Calculated properties

When KTlGe₂H₆ (Pm) is calculated with HSE (remark: doubtful: two programs disagree under PBEsol), the mean Tl-site bond distance (CN = 9) is 3.027 angstrom.